{"formula": "an antiparallel bilayer of HfS2 in AbC AcB stacking", "case": "sites lettered from the bottom, anions in capitals", "xc": "optB86b-vdW", "remark": "not checked against measurements", "out-of-plane potential difference (top minus bottom, in vacuum) [mV]": 46.3, "rigid-layer shear (C) mode frequency [cm⁻¹]": 13.4, "rigid-layer breathing mode frequency [cm⁻¹]": 31.3, "difference in mean electrostatic potential at the atomic sites (upper layer minus lower) [mV]": 37.8}
{"formula": "TaP", "sg": "I41md", "case": "free-standing 0.65 nm thick (112) film, 6 atomic layers, unlike faces with the top one Ta-terminated", "xc": "PBEsol on rescaled r2SCAN geometries", "remark": "not checked against measurements", "per-atom excess energy E_exc vs. bulk (0 K) [eV/atom]": 0.763, "effective surface energy γ_eff at 0 K (excess energy per nominal area) [J/m²]": 2.56}
{"formula": "CH₃I/α-cristobalite SiO₂(101), single-silanol density 4.9 nm⁻²", "case": "coverage 0.61 per nm², intact", "xc": "RPBE-D3//r2SCAN+rVV10", "remark": "the same calculation in r2SCAN+rVV10 missed its lab check", "adsorbate binding energy E_b (more negative = stronger binding) [eV]": -0.39}
{"formula": "freestanding nanosheet of polar Pmn2_1-phase HfO₂ with (101) faces and 6 cation layers", "case": "indexed on a 3.4 × 5.1 × 3.8 Å cell, with 1 × (OH⁻ added on the positive face and H⁺ added on the negative face) per 26 Å² cell, faces named by its polarization as cut", "xc": "PBEsol on r2SCAN+rVV10 geometries", "remark": "not checked against measurements; the film left that phase as it relaxed, and what it became depends on the search; sensitive to the arrangement of H", "ΔE_vac (P+ surface minus P− surface) [eV]": 0.41}
{"formula": "isolated Ti atom on substrate-free 1H-WS₂ single layer with a same-side S vacancy pair on nearest-neighbour sites of the upper face", "case": "where it lands from above", "xc": "r2SCAN+rVV10", "remark": "this method missed its lab check", "Δz from the sheet mid-plane (positive upward) [Å]": 1.90}
{"formula": "gas-phase reaction ZnCl2(NCMe) → ZnCl2 + MeCN", "case": "NCMe: acetonitrile", "xc": "a collision-limit estimate on CCSD(T)//PBE0-D3(BJ)", "remark": "not checked against measurements", "upper-limit estimate of log10(k_∞ / s⁻¹) at T = 200 °C": 8.0, "upper-limit estimate of log10(k_∞ / s⁻¹) at T = 300 °C": 9.2, "upper-limit estimate of log10(k_∞ / s⁻¹) at T = 400 °C": 10.1}
{"formula": "amorphous InGaZnO4 of low density (5.53 g/cm³)", "case": "O atom (of a hydroxyl; neighbours Ga at 1.86 Å (which has 4 O), Ga at 1.90 Å (4 O); H at 1.033 Å; 1.03 Å from the defect) at interstitial H (charge +1; as a hydroxyl; nearest metals Ga at 2.3 Å, Ga at 2.3 Å, Zn at 2.5 Å, In at 2.9 Å and In at 3.0 Å)", "xc": "r2SCAN with half a core hole", "remark": "such values missed their lab check; a learned potential made the glass; includes a lasting rearrangement of the glass", "O K-edge onset energy relative to that of the same atom in the defect-free cell [eV]": 1.46, "O K-edge absorption centroid shift relative to the same atom without the defect [eV]": 1.16}
{"formula": "polar orthorhombic (Pca21) ZrO₂ with Co on 3.12% of the cation sites and compensating vacancies on 1.56% of the O sites", "case": "stress-free, one quasi-random Zr31CoO63 cell, uniform polarization reversal through the tetragonal structure", "xc": "HSE06 on r2SCAN+rVV10 geometries", "remark": "not checked against measurements", "ΔE_sw (switching barrier) [meV per formula unit]": 30.6}
{"formula": "gas-phase dissociation TiCl3(SMe)⁺ → TiCl3⁺ + SMe", "xc": "ωB97M-V//ωB97X-D3(BJ)", "remark": "not checked against measurements", "0 K dissociation energy [eV]": 2.37}
{"formula": "polar orthorhombic (Pca21) HfO₂ with La on 6.25% of the cation sites and compensating vacancies on 1.56% of the O sites", "case": "(001) film at +1% biaxial strain, one quasi-random Hf30La2O63 cell, single domain, axis 1 the long one and 3 along the polarization as counted from fluorite", "xc": "r2SCAN+rVV10", "remark": "not checked against measurements", "elastic tensor component C44 [GPa]": 90, "elastic tensor component C55 [GPa]": 76, "elastic tensor component C66 [GPa]": 110}
{"formula": "GaN (gallium(III) nitride)", "case": "gallium antisite on the nitrogen site (Ga_N), net spin 3 μB at charge +1 and 2 μB at charge 0", "xc": "DD-r2SCAN", "remark": "from an extrapolated curve; such barriers missed their lab check, and real ones can be far lower", "classical barrier to electron trapping by the defect in charge state +1, from configuration-coordinate curves [eV]": 0.21}
{"formula": "surface reaction CHCN_ads → CH_ads + CN_ads on CoSi₂(111), Si termination", "xc": "optB88-vdW//rev-vdW-DF2", "remark": "not checked against measurements", "ΔE_r (each adsorbed species calculated separately) [eV]": 0.88}
{"formula": "AlF/Ru(0001)", "case": "1.02 nm² cell", "xc": "rev-vdW-DF2", "eΦ at an adsorbate coverage of 1.0 per nm² [eV]": 5.75, "mean net charge per adsorbate from Bader analysis, coverage 1.0 per nm² [e]": 0.93, "eΦ at an adsorbate coverage of 7.9 per nm² [eV]": 4.84, "mean net charge per adsorbate from Bader analysis, coverage 7.9 per nm² [e]": 0.91, "eΦ at an adsorbate coverage of 11.8 per nm² [eV]": 4.83, "mean net charge per adsorbate from Bader analysis, coverage 11.8 per nm² [e]": 1.05}
{"formula": "metal-insulator-metal stack (amorphous Al₂O₃, TiN(001) electrodes, O excess of 5.2 atoms/nm²)", "case": "Al atom (bonded to 3 O at 1.72 to 1.77 Å and 1 N at 1.88 Å; bonded to the added N; 2.6 Å into the amorphous Al2O3 from the electrode's outer plane) at interstitial N (1.0 Å outside the electrode's outer plane) in a stack", "xc": "LAK ΔSCF on r2SCAN geometries", "remark": "atoms' shifts narrowly missed their lab check; one small model of the interface; the stack has a lower, rebuilt form; includes a wider rearrangement of the stack; atoms move off their sites; the oxide's binding energies are probably too high", "Al 2p core-level binding energy referenced to E_F and calibrated against one experimental peak [eV]": 73.63}
{"formula": "otherwise H-covered Ge(001) with a (2×1) reconstruction", "case": "reaction SiCl2(g) → SiCl2* (addition to dangling bonds; the Si atom bridges the two sites) at the two atoms of one dimer (bare Ge and bare Ge), 2.56 nm² cell", "xc": "HSE06-D3(BJ)//r2SCAN+rVV10 with a ωB97M-V cluster correction", "remark": "not checked against measurements; one of the step's bonds has already formed", "adsorption energy before reaction (negative if bound) [eV]": -1.25}
{"formula": "gas-phase reaction SiF4(CO) → SiF4 + CO", "xc": "r2SCAN-D4//PBE0-D3(BJ)", "remark": "not checked against measurements; a ligand is only loosely held", "bond dissociation enthalpy (BDE) at 298 K [kJ mol⁻¹]": 3.2}
{"formula": "CH₂C(C)O* → CHC(C)O* + H* on Mo(321)", "xc": "harmonic transition-state theory on optB88-vdW//rev-vdW-DF2", "remark": "the same calculation in rev-vdW-DF2 missed its lab check on barriers", "base-10 logarithm of the forward reaction rate constant in s⁻¹ at 200 °C": 7.3, "base-10 logarithm of the forward reaction rate constant in s⁻¹ at 300 °C": 8.3, "base-10 logarithm of the forward reaction rate constant in s⁻¹ at 400 °C": 9.0, "log10 of the backward rate constant in site⁻¹ s⁻¹ at 300 °C and unit coverages": 3.9}
{"formula": "β-Si3N4(0001) with 6.0 NH2 and 6.0 NH per nm²", "case": "band of the scissor of NH2 bonded to Si (6 modes per cell) at the reacting site after the step N-H* + MoF6 → N-MoF5* + HF, 1.5 nm² cell", "xc": "rev-vdW-DF2", "remark": "not checked against measurements; the product may have lower forms", "IR intensity per cell from the dynamic dipole normal to the surface [km/mol]": 140}
{"formula": "gas-phase ion-pair dissociation e⁻ + Zr(O)H → ZrH⁺ + O⁻ + e⁻", "xc": "PBE0-D3(BJ)//ωB97X-D3(BJ)", "remark": "not checked against measurements", "thermodynamic threshold energy at 0 K [eV]": 13.00}
{"formula": "bare TiN(100)", "case": "reaction NMe3 → C3H8N* + H* (by C-H scission, on the surface's metal atoms; NMe3 = trimethylamine), 1.16 nm² cell, gas at 10 Pa", "xc": "transition-state theory on r2SCAN+rVV10", "remark": "this method missed its lab check on sticking probabilities", "Arrhenius activation energy at 250 °C, relative to the adsorbed state [eV]": 1.73, "base-10 logarithm of the Arrhenius A factor for reaction from the adsorbed precursor state in s⁻¹ at 250 °C": 12.5, "log10 k_fwd (k_fwd in s⁻¹, adsorbed reactant) at 250 °C": -4.2, "decadic logarithm of the reverse reaction rate constant, k in s⁻¹, at 250 °C": 1.8, "log10 of the reactive sticking probability at 250 °C": -11.5}
{"formula": "a-InZnO (In:Zn = 1:1)", "case": "In atom (bonded to 6 O; 2.55 Å from the defect) at an O vacancy holding one H (charge -1; as H on metal; the missing O was bonded to 4 In; nearest metals In at 1.9 Å, In at 2.1 Å, In at 2.3 Å, In at 2.6 Å and Zn at 3.1 Å)", "xc": "r2SCAN", "remark": "not checked against measurements; a learned potential made the glass; it may ionize in a larger cell; metals trap two of the electrons, and in HSE06 such forms are almost never as stable as charge +1; without the cell's charged background, about 0.2 eV higher per unit of positive charge; with the core hole its sign may differ", "initial-state contribution to the In 1s binding energy shift from the average over In atoms in the defect-free film [eV]": 0.05, "initial-state In 1s core-level binding energy shift relative to the same atom in the defect-free structure [eV]": 0.09}
{"formula": "CaNi₄Sn₂", "sg": "I4/mcm, #140", "case": "r2SCAN structure", "xc": "r2SCAN + SOC", "average carrier speed at the Fermi level [×10⁵ m/s]": 3.77}
{"formula": "NiAl", "sg": "Pm-3m", "case": "H trapped at a vacancy of Al, H next to 2 Ni and 2 Al, one Ni atom moved from its own site to a site of Al, including the vacancy's formation, H taken from H2 gas, removed Al referred to the pure element", "xc": "PBEsol on rescaled r2SCAN geometries", "remark": "not checked against measurements", "dissolution energy neglecting zero-point vibrations [eV]": 2.10, "E_sol incl. r2SCAN ZPE [eV]": 2.17}
{"formula": "bare W(110)", "case": "O atom (in C8H8O2Ru; bonded to C, and to W of the surface; one of 2 alike) of reacted tricarbonyl(1,3-cyclohexadiene)ruthenium (split into C8H8O2Ru (on W) and CO (on W)), coverage 0.88 per nm²", "xc": "r2SCAN on r2SCAN+rVV10 geometries", "remark": "other products may be lower", "ground-state q_Bader(O) [e]": -1.13, "final-state Bader charge of O, including the core-hole charge [e]": -0.75, "adsorbate Bader electron gain in the core-hole state (overstates charge transfer)": 0.83, "difference between the highest and lowest initial-state O 1s shifts of like atoms [eV]": 0.10}
{"formula": "aqueous cleavage of the Ga-O bond of [Ga(OH)3-OSi(OH)3]⁻ (a cluster model of a silicate of Ga) by acid hydrolysis with H3O⁺", "case": "3 further explicit waters, etchant at 1 mol/L, hydrolysis", "xc": "r2SCAN-D4/SMD//B3LYP-D4", "remark": "this method missed its lab check; the metal has fewer neighbors than in many solids, so may react far more easily than its film; the metal may hold too few waters; ωB97M-V's barriers on metals are below measured ones; forms with a further bridge, which can be much lower, were left out", "largest free energy barrier at 25 °C measured from the reactants or any preceding minimum [kJ mol⁻¹]": 33.2, "log10 of the pseudo-first-order Eyring rate constant per bond in s⁻¹ at 25 °C and 1 mol/L etchant": 7.0}
{"formula": "disordered RuO₂ layer on Ru(0001), with 3.8 OH per nm² (a model of ruthenium's native oxide)", "case": "MoCl5 adsorbed on a full inhibitor layer of acetic acid (bound by AcOH + OH* → C2H3O2* + H2O; 3.8 per nm²), less one molecule per cell,, 1.57 nm² cell", "xc": "transition-state theory on r2SCAN+rVV10", "remark": "not checked against measurements; one patch of a glass that a learned potential made; the reference layer relaxed to a lower form; with estimated vibrations", "Arrhenius activation energy for molecular desorption (400 °C) [eV]": 1.93, "base-10 logarithm of the Arrhenius A factor for non-dissociative desorption in s⁻¹ at 400 °C": 19.0, "common logarithm of k_des in s⁻¹ for the molecularly adsorbed species leaving intact at 250 °C": 0.4, "common logarithm of k_des in s⁻¹ for the molecularly adsorbed species leaving intact at 400 °C": 4.6, "common logarithm of k_des in s⁻¹ for the molecularly adsorbed species leaving intact at 550 °C": 7.2}
{"formula": "organosilicate glass (SiCOH) with one methyl group to each Si (modelled as Si22C22O33H66)", "case": "reaction Si-O + HBr → Si-Br + H-O of one molecule with one Si-O bond, at one 1.65 Å bond picked for a low product, with the attacked Si bonded to 3 O and 1 C, and the leaving O to 2 Si at an angle of 128° to the bond", "xc": "r2SCAN on r2SCAN+rVV10 geometries", "remark": "the same calculation in r2SCAN+rVV10 missed its lab check on reaction energies; the glass is a bond-switching model", "reaction energy relative to the gas-phase molecule and the pristine glass (negative = exothermic) [eV]": -0.02}
{"formula": "(101̄4) MgCl₂ surface", "case": "reaction Mg* + 2 Cl* + 2 CH4(g) → Mg vacancy + Mg(CH3)2(g) + 2 HCl(g) at a top Mg atom (originally bonded to 5 Cl), 1.56 nm² cell", "xc": "HSE06-D3(BJ)//r2SCAN+rVV10", "remark": "r2SCAN+rVV10 missed its lab check on which materials etch", "net reaction energy per atom removed [eV]": 8.02}
{"formula": "the reaction cyclo[CH(O)CHCH2CHCHCH]* → cyclo[CCH(O)CHCHCHCH2]* + H* on Rh(211)", "xc": "RPBE//rev-vdW-DF2", "activation energy from the adsorbed reactant [eV]": 1.02}
{"formula": "Ni (nickel)", "case": "substitutional platinum (Pt_Ni)", "xc": "PBEsol", "local moment of the impurity atom [Bohr magnetons]": 0.3, "defect-induced magnetic moment change ΔM [Bohr magnetons]": -0.4}
{"formula": "CH₂NCHC(CH₂)O/Cu(111)", "xc": "rev-vdW-DF2", "shortest C-Cu distance (adsorbate C, surface Cu) [Å]": 2.10, "shortest N-Cu distance (adsorbate N, surface Cu) [Å]": 2.08, "shortest O-Cu distance (adsorbate O, surface Cu) [Å]": 1.97, "longest carbon-nitrogen bond length in the adsorbate [Å]": 1.37, "longest carbon-carbon bond length in the adsorbate [Å]": 1.47, "d_C–O of the adsorbed species [Å]": 1.29}
{"formula": "polar orthorhombic (Pca21) ZrO₂ with La on 6.25% of the cation sites and compensating vacancies on 1.56% of the O sites", "case": "(111) film at 0% biaxial strain, one quasi-random Zr30La2O63 cell", "xc": "r2SCAN+rVV10", "mean Bader charge on La atoms [e]": 2.14, "mean Bader charge on Zr atoms [e]": 2.68, "mean Bader charge on O atoms [e]": -1.35}